When the tetragonal PdAu<sub>4</sub>Ag<sub>3</sub> (100) surface in I4/mmm (film 8.1 angstroms in thickness) is calculated with r²SCAN, the mean density of states in a window of roughly ±0.2 eV centred on E<sub>F</sub> is 0.282 states/eV per atom. We ran r²SCAN on trigonal Sc<sub>9</sub>SbGe<sub>6</sub> in P-31m (two widely spaced dopants) and found that its minimum Sb–Sb separation is 4.651 Å. When the neutral Te<sub>Sc</sub> defect (next to 3 As and 3 Te) in hexagonal Sc<sub>3</sub>As<sub>2</sub>Te in P6<sub>3</sub>/mmc (periodic cell with 48 atoms) is calculated with PBEsol, the mean density of states in a window of roughly ±0.4 eV centred on E<sub>F</sub> is 0.324 states/eV per atom. When the tetragonal Mg<sub>2</sub>TiAu<sub>3</sub> (110) surface in P4/mmm (film 8.9 angstroms in thickness) is calculated with mBEEF, the mean density of states in a window of roughly ±0.2 eV centred on E<sub>F</sub> is 0.519 states/eV per atom and the maximum site-projected spin moment is 1.294 μ_B. When HfAuAl in P-6m2 is calculated with r²SCAN, the mean density of states in a window of roughly ±0.2 eV centred on E<sub>F</sub> is 0.434 states/eV per atom and the ⟨v<sub>F</sub>⟩ is 5.626 10⁵ m/s. We ran r²SCAN on the Hf<sub>Y</sub> defect (next to 6 S) in trigonal Y<sub>3</sub>SeS<sub>2</sub> in P-3m1 (site fraction 1/12) and found that its ΔE<sub>sub</sub> is 2.30 eV. When a two-dimensional crystal of HfZrS<sub>2</sub>Te<sub>2</sub> is calculated with PBEsol, the WF is 5.14 eV. We ran HSE06 on the orthorhombic Ag<sub>2</sub>SiSe<sub>3</sub> (010) surface in Cmc2<sub>1</sub> (film 10.8 angstroms in thickness) and found that its average nearest-neighbor distance is 2.361 Å, its z<sub>max</sub> − z<sub>min</sub> of the slab's atomic positions is 9.168 Å and its closest atom–atom distance is 2.164 Å. We ran SG4 on the neutral v<sub>Sr</sub> defect in tetragonal SrPdSb in I4<sub>1</sub>md (periodic cell with 30 atoms) and found that its mean density of states in a window of roughly ±0.4 eV centred on E<sub>F</sub> is 0.531 states/eV per atom. We ran PBEsol on Be substituting for Cu (site 2 of 2) in Cu3SbS4 in Pmn21 (1 in 12) and found that its ΔE<sub>sub</sub> is -0.96 eV. We ran r²SCAN on a neutral O interstitial in Sc5Ir3 in P63/mcm (32-atom cell) and found that its mean density of states in a window of roughly ±0.4 eV centred on E<sub>F</sub> is 0.706 states/eV per atom. When orthorhombic RbCuF<sub>3</sub> in Cmmm is calculated with r²SCAN, the unit-cell parameter a is 8.407 Å, the cell parameter along the b axis is 8.408 Å and the c-axis length is 3.951 Å. When a neutral Hf vacancy in HfZrTi2N4 in P4/mmm (32-atom cell) is calculated with r²SCAN, the average outward breathing displacement of the defect's nearest neighbours is 0.037 Å and the displacement d<sub>max</sub> of the most displaced host atom is 0.164 Å. When the trigonal La<sub>2</sub>YO<sub>3</sub> (10-10) surface in P-3m1 (film 12.1 angstroms in thickness) is calculated with PBEsol, the WF is 3.02 eV. When the tetragonal Y<sub>5</sub>Au<sub>4</sub>Al (110) surface in P4/mmm (film 7.5 angstroms in thickness) is calculated with LDA, the WF is 3.11 eV. When the Mg<sub>Ni</sub> defect in awaruite (Ni<sub>3</sub>Fe) (site fraction 1/24) is calculated with r²SCAN (remark: doubtful), the total magnetic moment per cell is 40.13 μ_B. We ran HISS on the orthorhombic Mg<sub>2</sub>La<sub>3</sub>Pt<sub>2</sub>AuIn (010) surface in Amm2 (film 19.7 angstroms in thickness) (remark: doubtful: it includes the strain energy of another functional's geometry) and found that its specific surface energy is 1.16 J m⁻². We ran r²SCAN on a slab cut parallel to the (100) plane of Sc<sub>3</sub>PdO (ca. 9 Å thick, in the ordered crystal's own setting, outermost Sc sites occupied by Lu) and found that its mean density of states in a window of roughly ±0.2 eV centred on E<sub>F</sub> is 0.785 states/eV per atom. When the Al<sub>In</sub> defect (next to 3 Cu and 7 Ni) in monoclinic Ni<sub>5</sub>Cu<sub>3</sub>In<sub>4</sub> in P2/m (site fraction 1/8) is calculated with r²SCAN, the unit-cell parameter a is 5.218 Å, the cell parameter along the b axis is 4.166 Å, the c-axis length is 7.528 Å, the average bond length at the dopant site (10 nearest neighbors) is 2.541 Å and the change in average atomic volume is -1.949 %. We ran LDA on the Si<sub>Ga</sub> defect (site 1 of 4) in tetragonal ordered MgGa<sub>4.5</sub>Al<sub>0.5</sub> in P4/mmm (site fraction 1/18) (remark: doubtful: it includes the strain energy of another functional's geometry) and found that its ΔE<sub>sub</sub> is 0.56 eV. We ran HSE06 on the orthorhombic ScHfAg (001) surface in Pnma (film 18.1 angstroms in thickness) and found that its mean density of states in a window of roughly ±0.2 eV centred on E<sub>F</sub> is 0.966 states/eV per atom. We ran HSE06 on orthorhombic HfCu<sub>3</sub> in Pmmn and found that its mean density of states in a window of roughly ±0.4 eV centred on E<sub>F</sub> is 0.380 states/eV per atom. We ran PBEsol+DMFT on the monoclinic Fe<sub>2</sub>P<sub>2</sub>O<sub>7</sub> (010) surface in C2/m (film 12.0 angstroms in thickness) and found that its largest paramagnetic-state d-shell local moment at long times is 3.887 μ_B and its largest instantaneous d-shell magnetic moment is 3.902 μ_B. We ran PET-MAD-S 1.6 (machine-learned potential) on monoclinic Mg<sub>2</sub>C<sub>3</sub> in C2/m and found that its atomic volume is 10.9 Å^3/atom.